SevenNet-l3i5 (machine-learned potential) run on Cu2NiPb (Fm-3m) finished: formation enthalpy = 0.3 eV/atom